Calculated properties

hydroxylated wz-ZnO ((10-10)) with surface densities of 3.0 terminal OH, 3.0 bridging OH and 3.0 H2O per nm², reaction O-H* + AlCl3 → O-AlCl2* + HCl (first ligand exchange), surface supercell of 1.34 nm²; HSE06-D3(BJ)//r2SCAN+rVV10 (remark: not checked against measurements; other bonds change too); adsorption energy before reaction (negative if bound): -2.74 eV; energy of the separated products relative to the separated reactants: -1.87 eV; reaction energy excluding product desorption (separated reactants to adsorbed products): -2.19 eV; energy required to desorb the gaseous product: 0.32 eV
hydroxylated hexagonal La2O3(0001) surface with 10.0 OH/nm², reaction O-H* + Zr(NEtMe)4 → O-Zr(NEtMe)3* + HNEtMe (first ligand exchange), surface supercell of 1.20 nm²; ωB97M-V//r2SCAN+rVV10 (remark: not checked against measurements); adsorption energy before reaction (negative if bound): -2.07 eV; energy of the separated products relative to the separated reactants: -2.43 eV; E_rxn at the most stable site found (separated products vs. separated reactants): -2.57 eV; reaction energy excluding product desorption (separated reactants to adsorbed products): -2.25 eV
(100)-oriented β-ZrF4 surface, ligand transfer F* + CH3OH → OCH3* + HF, which hands OCH3 to a top Zr atom (originally bonded to 6 F), cell area 1.54 nm²; rev-vdW-DF2//r2SCAN+rVV10 (remark: not checked against measurements); adsorption energy before reaction (negative if bound): -1.31 eV; ΔE (separated reactants → separated products): -0.07 eV; E(adsorbed products) − E(separated reactants): -0.29 eV; E_des(product): 0.22 eV
α-AlF3(01-12) at its fivefold site, ligand transfer F* + AlH(CH3)2 → H* + AlF(CH3)2, which hands H to a top Al atom (originally bonded to 5 F), 1.92 nm² cell; rev-vdW-DF2//r2SCAN+rVV10 (remark: not checked against measurements); adsorption energy before reaction (negative if bound): -2.27 eV; ΔE (separated reactants → separated products): 0.25 eV; E(adsorbed products) − E(separated reactants): -1.92 eV; E_des(product): 2.17 eV
β-phase Si3N4 (0001) surface functionalized with fluorine at 6.0 atoms/nm² and NH at 6.0 groups/nm², etch step (*N)SiF3 + HF(g) → *NH + SiF4(g) (HF breaking the last Si-N back bond; once the site has reacted with 2 HF), in-plane cell area of 1.50 nm²; HSE06-D3(BJ)//r2SCAN+rVV10 with a CCSD(T) cluster correction (remark: not checked against measurements); reactant adsorption energy (negative if bound): -0.28 eV; ΔE_rxn with reactants and products at infinite separation: -0.79 eV; final-state energy relative to the separated reactants (products still adsorbed): -1.04 eV; E_des of the gaseous product: 0.24 eV
clean InP(001)-2×4 with mixed dimers, reaction NH3(g) → NH2* + H* (dissociative adsorption; NH2 goes to the In atom and H to the P atom) at the two atoms of one dimer (bare In and bare P), 2.77 nm² cell; RPBE//r2SCAN+rVV10 (remark: not checked against measurements); reactant adsorption energy (negative if bound): -0.40 eV; energy change on forming the product from the separated reactants: 0.21 eV
clean InN(000-1)-2×2 with In adatoms, reaction NH3(g) → NH2* + H* (dissociative adsorption; NH2 goes to the In adatom and H to the N rest atom) at an adatom and the nearest rest atom (bare In and bare N), 1.30 nm² cell; RPBE//r2SCAN+rVV10 (remark: not checked against measurements); adsorption energy before reaction (negative if bound): -0.61 eV; E_rxn (product vs. separated reactants): -2.00 eV
GaF3(01-12) at its fivefold site, ligand transfer F* + SOCl2 → Cl* + SOFCl, which hands Cl to a top Ga atom (originally bonded to 5 F), cell area 2.01 nm²; RPBE//r2SCAN+rVV10 (remark: not checked against measurements); adsorption energy before reaction (negative if bound): -0.14 eV; E(adsorbed products) − E(separated reactants): 0.73 eV
amorphous SiO2 with 1.4 × 10¹⁴ free OH groups/cm², etch step (*O)2SiF2 + H2O(g) → (*O)SiF2(OH) + *OH (H2O breaking the Si-O back bond; once the site has reacted with 1 HF), at the Si atom initially bonded to two F (1.58, 1.58 Å) and two O (1.59, 1.61 Å), 1.61 Å bond cleaved, 1.45 nm² surface cell; HSE06-D3(BJ)//r2SCAN+rVV10 with a ωB97M-V cluster correction (remark: not checked against measurements; one patch of a glass that a learned potential made; one site of one small amorphous model; the surface is metastable, as it has a lower form); reactant adsorption energy (negative if bound): -0.47 eV; energy of reaction (infinitely separated reactants to product): -0.80 eV
otherwise H-covered germanium(001)-2×1, strained by +1.5% in-plane, reaction B2H6(g) → BH3* + BH3(g) (dissociative adsorption) at the two atoms of one dimer (bare Ge and bare Ge), surface supercell of 2.64 nm²; r2SCAN+rVV10 (remark: not checked against measurements); adsorption energy before reaction (negative if bound): -0.29 eV; energy of the separated products relative to the separated reactants: 1.05 eV; E_rxn at the most stable site found (separated products vs. separated reactants): 0.56 eV
(110)-oriented silicon in which every top surface atom carries one H atom, etch step F2(g) → F (on the site's neighbour Si) + F (on the site's own Si), with the surface's Si-Si parted (the first reaction of F2 near the Si-Si back bond of (*Si)(*SiH)SiF2; once the site has reacted with 1 HF), in-plane cell area of 1.25 nm²; HSE06-D3(BJ)//r2SCAN+rVV10 with a CCSD(T) cluster correction (remark: not checked against measurements; its electronic state is in doubt); reactant adsorption energy (negative if bound): -0.07 eV
(111) facet of CaF2, ligand transfer F* + SiCl2(CH3)2 → Cl* + SiFCl(CH3)2, which hands Cl to a top Ca atom (originally bonded to 7 F), cell area 1.52 nm²; r2SCAN+rVV10 (remark: not checked against measurements); adsorption energy before reaction (negative if bound): -0.48 eV; ΔE (separated reactants → separated products): -0.66 eV; E(adsorbed products) − E(separated reactants): -1.22 eV; E_des(product): 0.56 eV
InAs (001) (beta2(2x4) reconstruction, otherwise clean), reaction AsH2C(CH3)3(g) + Cl* → AsHC(CH3)3* + HCl(g) (exchange with a surface group; the molecule's H atom bonds to the surface group's Cl atom, and the rest of the molecule stays on the surface) at a surface In atom at the trench's edge, neighbouring As capped by H, 2.96 nm² simulation cell; r2SCAN+rVV10 (remark: not checked against measurements); adsorption energy before reaction (negative if bound): -1.05 eV; energy of the separated products relative to the separated reactants: 0.86 eV; reaction energy excluding product desorption (separated reactants to adsorbed products): 0.25 eV; energy required to desorb the gaseous product: 0.60 eV
unmodified (001) face of monoclinic-phase HfO2, etch step *HfBr + HBr(g) → *HfBr-Br + H (on 1 O), where Br is shared with Hf (HBr splitting its H-Br bond; once the site has reacted with 1 HBr), cell area 1.06 nm²; HSE06-D3(BJ)//r2SCAN+rVV10 (remark: not checked against measurements; the surface is metastable, as it has a lower form); adsorption energy before reaction (negative if bound): -0.57 eV; product energy with respect to the separated reactants: -1.33 eV
fluorinated alpha-Al2O3(0001), 10.2 F/nm², ligand transfer F* + AlCl(CH3)2 → CH3* + AlFCl(CH3), which hands CH3 to a top Al atom (originally bonded to 2 O and 2 F; already with 1 CH3 in place of as many F), cell area 1.37 nm²; RPBE//r2SCAN+rVV10 (remark: not checked against measurements; the starting surface has a lower form); adsorption energy before reaction (negative if bound): -0.65 eV; E(adsorbed products) − E(separated reactants): 1.02 eV
(100) facet of HfF4, ligand transfer F* + CH3COOH → CH3COO* + HF, which hands CH3COO to a top Hf atom (originally bonded to 6 F), cell area 1.52 nm²; ωB97M-V//r2SCAN+rVV10 (remark: not checked against measurements); adsorption energy before reaction (negative if bound): -1.91 eV; E(adsorbed products) − E(separated reactants): -1.08 eV; energy of the separated products relative to the separated reactants, in the most stable surface configuration found: -0.86 eV